| Formula | Case | Method | Remark | Result |
|---|---|---|---|---|
| a-In–Ga–Zn–O with cation ratio In:Ga:Zn = 5:1:6 | O atom (bonded to 1 In and 3 Zn; 3.55 Å from the defect) at an O vacancy (charge +2; the missing O was bonded to 3 In; nearest metals In at 2.1 Å, In at 2.3 Å, In at 2.4 Å, In at 3.0 Å and In at 3.2 Å) | r²SCAN | such values missed their lab check; a learned potential made the glass | oxygen-17 quadrupolar coupling C_Q -2.45 MHz; asymmetry parameter η of the electric field gradient tensor 0.45 |
| amorphous In-Ga-Zn oxide (In:Ga:Zn = 1:4:1) | O atom (bonded to 1 In and 2 Zn; 3.63 Å from the defect) at an O vacancy holding two H (charge +2; as one H on metal and a hydroxyl; the missing O was bonded to 1 In, 1 Ga and 1 Zn; nearest metals Ga at 2.1 Å, Zn at 2.2 Å, In at 2.7 Å, Ga at 2.8 Å and Zn at 3.1 Å) | r²SCAN | such values missed their lab check; a learned potential made the glass | oxygen-17 quadrupolar coupling C_Q 5.53 MHz; asymmetry parameter η of the electric field gradient tensor 0.62 |
| amorphous GaZnO_x (Ga/Zn = 1/1) | O atom (bonded to 1 Ga and 3 Zn; 2.86 Å from the defect) at an O vacancy with one H 2.5 Å away (charge -1; as H on metal; the missing O was bonded to 1 Ga and 2 Zn; the metals nearest to the vacant site are Ga at 1.6 Å, Zn at 1.7 Å, Zn at 2.2 Å, Ga at 2.9 Å and Ga at 3.3 Å) | HSE06 on r²SCAN geometries | such values missed their lab check; a learned potential made the glass; metals trap two of the electrons | oxygen-17 quadrupolar coupling C_Q -2.05 MHz |
| a-In–Ga–Zn–O with cation ratio In:Ga:Zn = 1:3:2 | O atom (bonded to 2 Ga and 1 Zn; to 2 Ga and 2 Zn without the defect; 2.15 Å from the defect) at an O vacancy holding one H (charge +1; as H on metal; the missing O was bonded to 2 Ga and 2 Zn; nearest metals Zn at 1.7 Å, Ga at 1.9 Å, Ga at 2.3 Å, Zn at 2.4 Å and Ga at 3.4 Å) | r²SCAN | such values missed their lab check; a learned potential made the glass | oxygen-17 quadrupolar coupling C_Q 5.63 MHz; asymmetry parameter η of the electric field gradient tensor 0.42 |
| a-In–Ga–Zn–O with cation ratio In:Ga:Zn = 2:1:3 | O atom (bonded to 2 In and 2 Zn; 2.52 Å from the defect) at an O vacancy holding two H (charge 0; as two H on metals; the missing O was bonded to 3 In and 1 Zn; nearest metals In at 2.0 Å, Zn at 2.3 Å, In at 2.5 Å, In at 2.5 Å and Zn at 2.6 Å) | LAK on r²SCAN geometries | such values missed their lab check; a learned potential made the glass | oxygen-17 quadrupolar coupling C_Q -1.95 MHz |
| amorphous In-Zn oxide (In:Zn = 5:1) | O atom (bonded to 3 In; to 4 In without the defect; 3.72 Å from the defect) at interstitial H (charge -1; as H on metal; nearest metals In at 1.8 Å, In at 2.3 Å, In at 2.4 Å, In at 3.6 Å and In at 3.7 Å) | r²SCAN | such values missed their lab check; a learned potential made the glass; usually not the lowest form at this charge; includes a lasting rearrangement of the glass | oxygen-17 quadrupolar coupling C_Q 3.77 MHz; asymmetry parameter η of the electric field gradient tensor 0.59 |
| amorphous InZnO_x (In/Zn = 1/5) | O atom (bonded to 4 Zn; 3.27 Å from the defect) at interstitial H (charge -1; as H on metal; nearest metals Zn at 1.7 Å, Zn at 1.8 Å, Zn at 2.2 Å, Zn at 2.7 Å and Zn at 2.7 Å) | LAK on r²SCAN geometries | such values missed their lab check; a learned potential made the glass; usually not the lowest form at this charge | oxygen-17 quadrupolar coupling C_Q 2.47 MHz |
| amorphous In-Ga oxide (In:Ga = 2:1) | O atom (bonded to 3 In at 2.09 to 2.14 Å), defect-free, quenched sample 7 | HSE06 on r²SCAN geometries | such values missed their lab check; a learned potential made the glass | oxygen-17 quadrupolar coupling C_Q 4.07 MHz |
| amorphous In-Ga oxide (In:Ga = 3:1) | O atom (bonded to 3 In; 2.75 Å from the defect) at an O vacancy holding two H (charge 0; as two H on metals; the missing O was bonded to 4 In; nearest metals In at 2.2 Å, In at 2.2 Å, In at 2.2 Å, In at 2.4 Å and In at 3.7 Å) | HSE06 on r²SCAN geometries | such values missed their lab check; a learned potential made the glass | oxygen-17 quadrupolar coupling C_Q 5.37 MHz |
| amorphous GaZnO_x (Ga/Zn = 1/5) | O atom (bonded to 4 Zn; 3.46 Å from the defect) at an O vacancy (charge +2; the missing O was bonded to 4 Zn; nearest metals Zn at 2.1 Å, Zn at 2.6 Å, Zn at 2.7 Å, Zn at 2.8 Å and Zn at 3.4 Å) | LAK on r²SCAN geometries | such values missed their lab check; a learned potential made the glass | oxygen-17 quadrupolar coupling C_Q -1.97 MHz |
| amorphous InZnO_x (In/Zn = 1/3) | O atom (bonded to 1 In and 3 Zn; 3.64 Å from the defect) at an O vacancy (charge +2; the missing O was bonded to 1 In and 3 Zn; nearest metals Zn at 2.2 Å, Zn at 2.4 Å, Zn at 2.4 Å, In at 2.6 Å and Zn at 3.1 Å) | HSE06 on r²SCAN geometries | such values missed their lab check; a learned potential made the glass | oxygen-17 quadrupolar coupling C_Q -3.74 MHz |
| amorphous InZnO_x (In/Zn = 2/1) | O atom (bonded to 3 In and 1 Zn at 1.99 to 2.31 Å), defect-free, quenched sample 8 | HSE06 on r²SCAN geometries | such values missed their lab check; a learned potential made the glass; the sign means little, as η is near 1 | oxygen-17 quadrupolar coupling C_Q -2.66 MHz |
| amorphous GaZnO_x (Ga/Zn = 2/1) | O atom (bonded to 2 Ga and 1 Zn at 1.83 to 1.91 Å), defect-free, quenched sample 8 | HSE06 on r²SCAN geometries | such values missed their lab check; a learned potential made the glass | oxygen-17 quadrupolar coupling C_Q 5.61 MHz |
| a-In–Ga–Zn–O with cation ratio In:Ga:Zn = 10:1:1 | O atom (neighbours Ga at 2.06 Å (which has 4 O), In at 2.18 Å (5 O), In at 2.18 Å (6 O), In at 2.21 Å (6 O); 3.72 Å from the defect) at an O vacancy holding one H (charge -1; as H on metal; the missing O was bonded to 4 In; nearest metals In at 2.0 Å, In at 2.5 Å, In at 2.5 Å, Ga at 2.7 Å and In at 3.2 Å) | r²SCAN | such values missed their lab check; a learned potential made the glass; it may ionize in a larger cell; metals trap two of the electrons, and in HSE06 such forms are almost never as stable as charge +1; includes a lasting rearrangement of the glass | oxygen-17 quadrupolar coupling C_Q -1.88 MHz; asymmetry parameter η of the electric field gradient tensor 0.63 |
| a-In–Ga–Zn–O with cation ratio In:Ga:Zn = 4:1:1 | O atom (bonded to 3 In and 1 Zn; 2.51 Å from the defect) at an O vacancy with one H 2.9 Å away (charge -1; as H on metal; the missing O was bonded to 3 In and 1 Zn; the metals nearest to the vacant site are In at 1.9 Å, In at 2.1 Å, Zn at 2.2 Å, In at 2.2 Å and In at 3.6 Å) | r²SCAN | such values missed their lab check; a learned potential made the glass; it may ionize in a larger cell; metals trap two of the electrons, and in HSE06 such forms are almost never as stable as charge +1 | oxygen-17 quadrupolar coupling C_Q 4.73 MHz; asymmetry parameter η of the electric field gradient tensor 0.57 |
| amorphous In-Ga oxide (In:Ga = 1:5) | O atom (bonded to 1 In and 2 Ga at 1.87 to 2.12 Å), defect-free, quenched sample 6 | HSE06 on r²SCAN geometries | such values missed their lab check; a learned potential made the glass | oxygen-17 quadrupolar coupling C_Q 5.67 MHz |
| a-In–Ga–Zn–O with cation ratio In:Ga:Zn = 2:3:1 | O atom (bonded to 1 In and 2 Ga; 2.66 Å from the defect) at an O vacancy (charge +2; the missing O was bonded to 2 In and 1 Ga; nearest metals In at 2.1 Å, In at 2.4 Å, Ga at 2.8 Å, Ga at 3.1 Å and Zn at 3.3 Å) | LAK on r²SCAN geometries | such values missed their lab check; a learned potential made the glass; includes a lasting rearrangement of the glass | oxygen-17 quadrupolar coupling C_Q 4.46 MHz |
| amorphous In2O3 | O atom (bonded to 4 In; 3.45 Å from the defect) at interstitial H (charge -1; as H on metal; nearest metals In at 1.9 Å, In at 2.0 Å, In at 2.9 Å, In at 3.3 Å and In at 3.4 Å) | LAK on r²SCAN geometries | such values missed their lab check; a learned potential made the glass; the structure isn't a minimum in HSE06; usually not the lowest form at this charge | oxygen-17 quadrupolar coupling C_Q 2.38 MHz |
| amorphous In-Ga-Zn oxide (In:Ga:Zn = 3:2:1) | O atom (bonded to 1 In and 3 Ga; to 1 In and 2 Ga without the defect; 3.87 Å from the defect) at interstitial H (charge -1; as H on metal; nearest metals In at 1.8 Å, Ga at 2.0 Å, Zn at 2.0 Å, Ga at 2.8 Å and Ga at 3.1 Å) | HSE06 on r²SCAN geometries | such values missed their lab check; a learned potential made the glass; usually not the lowest form at this charge | oxygen-17 quadrupolar coupling C_Q -3.59 MHz |
| amorphous InZnO_x (In/Zn = 1/1) | O atom (neighbours Zn at 1.95 Å (which has 4 O), In at 2.07 Å (5 O), In at 2.13 Å (5 O); 3.56 Å from the defect) at an O vacancy (charge 0; the missing O was bonded to 1 In and 3 Zn; nearest metals In at 1.5 Å, Zn at 1.9 Å, Zn at 2.2 Å, Zn at 2.9 Å and Zn at 3.3 Å) | LAK on r²SCAN geometries | such values missed their lab check; a learned potential made the glass | oxygen-17 quadrupolar coupling C_Q 4.80 MHz; asymmetry parameter η of the electric field gradient tensor 0.64 |
| amorphous InGaZnO<sub>4</sub> cooled from the melt at 3 K/ps | O atom (bonded to 2 In and 2 Zn; 3.27 Å from the defect) at an O vacancy holding one H (charge +1; as H on metal; the missing O was bonded to 1 In, 1 Ga and 1 Zn; nearest metals Zn at 1.8 Å, In at 2.0 Å, Ga at 2.5 Å, Ga at 3.3 Å and In at 3.7 Å) | LAK on r²SCAN geometries | such values missed their lab check; a learned potential made the glass | oxygen-17 quadrupolar coupling C_Q 3.74 MHz |
| amorphous In-Ga-Zn oxide (In:Ga:Zn = 3:1:2) | O atom (bonded to 2 In and 2 Zn; 2.82 Å from the defect) at an O vacancy holding one H (charge -1; as H on metal; the missing O was bonded to 3 In; nearest metals In at 1.9 Å, In at 2.2 Å, In at 2.2 Å, Zn at 3.5 Å and Zn at 3.5 Å) | r²SCAN | such values missed their lab check; a learned potential made the glass; it may ionize in a larger cell; metals trap two of the electrons, and in HSE06 such forms are almost never as stable as charge +1; includes a lasting rearrangement of the glass | oxygen-17 quadrupolar coupling C_Q 1.81 MHz; asymmetry parameter η of the electric field gradient tensor 0.73 |
| a-In–Ga–Zn–O with cation ratio In:Ga:Zn = 1:1:4 | O atom (bonded to 2 In and 2 Zn; 2.48 Å from the defect) at an O vacancy holding one H (charge +1; as H on metal; the missing O was bonded to 2 In and 2 Zn; nearest metals In at 1.9 Å, Zn at 2.0 Å, Zn at 2.2 Å, In at 3.0 Å and Ga at 3.0 Å) | r²SCAN | such values missed their lab check; a learned potential made the glass | oxygen-17 quadrupolar coupling C_Q -2.69 MHz; asymmetry parameter η of the electric field gradient tensor 0.78 |
| amorphous GaZnO_x (Ga/Zn = 5/1) | O atom (bonded to 2 Ga and 1 Zn at 1.79 to 1.97 Å) (the lower in coupling of 2 such), defect-free, quenched sample 3 | r²SCAN | such values missed their lab check; a learned potential made the glass | oxygen-17 quadrupolar coupling C_Q 4.71 MHz; asymmetry parameter η of the electric field gradient tensor 0.62 |
| a-In–Ga–Zn–O with cation ratio In:Ga:Zn = 5:1:3 | O atom (bonded to 1 In and 2 Ga; 3.53 Å from the defect) at interstitial H (charge +1; as a hydroxyl; nearest metals In at 2.6 Å, In at 2.6 Å, In at 2.7 Å, In at 2.7 Å and In at 2.8 Å) | HSE06 on r²SCAN geometries | such values missed their lab check; a learned potential made the glass | oxygen-17 quadrupolar coupling C_Q -4.49 MHz |
| amorphous In-Ga oxide (In:Ga = 1:2) | O atom (neighbours Ga at 1.88 Å (which has 4 O), Ga at 1.92 Å (3 O), Ga at 2.01 Å (5 O); 2.69 Å from the defect) at an O vacancy holding one H (charge -1; as H on metal; the missing O was bonded to 2 In and 1 Ga; nearest metals In at 1.9 Å, In at 1.9 Å, Ga at 1.9 Å, In at 3.3 Å and Ga at 3.5 Å) | HSE06 on r²SCAN geometries | such values missed their lab check; a learned potential made the glass; metals trap two of the electrons, and in HSE06 such forms are almost never as stable as charge +1 | oxygen-17 quadrupolar coupling C_Q 2.98 MHz; asymmetry parameter η of the electric field gradient tensor 0.23 |
| amorphous InGaO_x (In/Ga = 1/1) | O atom (bonded to 4 In; 2.99 Å from the defect) at interstitial H (charge +1; as a hydroxyl; nearest metals In at 2.7 Å, In at 2.7 Å, In at 2.8 Å, Ga at 3.0 Å and Ga at 3.4 Å) | r²SCAN | such values missed their lab check; a learned potential made the glass | oxygen-17 quadrupolar coupling C_Q 1.66 MHz; asymmetry parameter η of the electric field gradient tensor 0.73 |
| amorphous In-Ga-Zn oxide (In:Ga:Zn = 1:3:6) | O atom (bonded to 1 Ga and 3 Zn; 3.55 Å from the defect) at an O vacancy holding two H (charge +2; as one H on metal and a hydroxyl; the missing O was bonded to 4 Zn; nearest metals Zn at 1.8 Å, Zn at 2.1 Å, Zn at 2.7 Å, Zn at 2.9 Å and Ga at 3.5 Å) | HSE06 on r²SCAN geometries | such values missed their lab check; a learned potential made the glass | oxygen-17 quadrupolar coupling C_Q 1.83 MHz |
| a-In–Ga–Zn–O with cation ratio In:Ga:Zn = 1:2:1 | O atom (bonded to 2 Ga and 1 Zn at 1.84 to 1.97 Å), defect-free, quenched sample 6 | HSE06 on r²SCAN geometries | such values missed their lab check; a learned potential made the glass | oxygen-17 quadrupolar coupling C_Q 5.23 MHz |
| amorphous-phase Ga<sub>2</sub>O<sub>3</sub> | O atom (bonded to 3 Ga at 1.78 to 1.96 Å), defect-free, quenched sample 5 | r²SCAN | such values missed their lab check; a learned potential made the glass | oxygen-17 quadrupolar coupling C_Q 4.83 MHz; asymmetry parameter η of the electric field gradient tensor 0.40 |
| amorphous InZnO_x (In/Zn = 1/2) | O atom (bonded to 1 In and 3 Zn; 3.04 Å from the defect) at interstitial H (charge +1; as a hydroxyl; nearest metals Zn at 2.2 Å, In at 2.5 Å, In at 2.7 Å, Zn at 2.8 Å and Zn at 2.9 Å) | r²SCAN | such values missed their lab check; a learned potential made the glass | oxygen-17 quadrupolar coupling C_Q -2.24 MHz; asymmetry parameter η of the electric field gradient tensor 0.73 |
| a-In–Ga–Zn–O with cation ratio In:Ga:Zn = 3:1:1 | O atom (bonded to 1 In, 1 Ga and 1 Zn; 3.61 Å from the defect) at an O vacancy holding two H (charge 0; as two H on metals; the missing O was bonded to 2 In and 1 Ga; nearest metals In at 1.8 Å, Ga at 2.0 Å, In at 2.9 Å, Zn at 3.1 Å and In at 3.3 Å) | HSE06 on r²SCAN geometries | such values missed their lab check; a learned potential made the glass; includes a lasting rearrangement of the glass | oxygen-17 quadrupolar coupling C_Q 5.50 MHz |